Computed values

Compound & System & Method & Remark & Result \\
\hline
vacuum-separated ZrO$_2$ (111) slab containing 6 cation planes and constructed from the non-centrosymmetric orthorhombic structure (space group Pca2_1) & without surface passivation, polar axis along [001] & r²SCAN+rVV10 & not checked against measurements & effective coordination number in cation layer 1 (counted from the polarization's positive face) 5.4; effective coordination number in cation layer 2 (counted from the polarization's positive face) 6.7; effective coordination number in cation layer 3 (counted from the polarization's positive face) 6.6; effective coordination number in cation layer 4 (counted from the polarization's positive face) 6.6; effective coordination number in cation layer 5 (counted from the polarization's positive face) 6.6; effective coordination number in cation layer 6 (counted from the polarization's positive face) 5.6 \\
vacuum-separated Hf$_{0.5}$Zr$_{0.5}$O$_2$ (111) slab containing 8 cation planes and constructed from the non-centrosymmetric orthorhombic structure (space group Pca2_1) & polarization along the c axis, alternating Hf/Zr layers, OH⁻ added to the positive side and H⁺ to the negative side, 1 of each per 45 Å² surface cell & r²SCAN+rVV10 & not checked against measurements & effective coordination number in cation layer 1 (counted from the polarization's positive face) 6.0; effective coordination number in cation layer 2 (counted from the polarization's positive face) 6.7; effective coordination number in cation layer 3 (counted from the polarization's positive face) 6.8; effective coordination number in cation layer 4 (counted from the polarization's positive face) 6.8; effective coordination number in cation layer 5 (counted from the polarization's positive face) 6.8; effective coordination number in cation layer 6 (counted from the polarization's positive face) 6.8 \\
vacuum-separated HfO$_2$ (100) slab containing 2 cation planes and constructed from the non-centrosymmetric orthorhombic structure (space group Pca2_1) & polar axis ∥ c, double-sided H$_2$O adsorption at 2 per 25 Å² per face & r²SCAN+rVV10 & not checked against measurements & effective coordination number in cation layer 1 (counted from the surface, mean of both faces) 6.5 \\